DFT results

TiPt2TeSSe4, sheet
functional: revPBE
remark: doubtful: it includes the strain energy of another functional's geometry
mixing energy relative to isostructural TiPt₂S₂Se₄ and TiPt₂Te₂Se₄ sheets: 45.33 meV per atom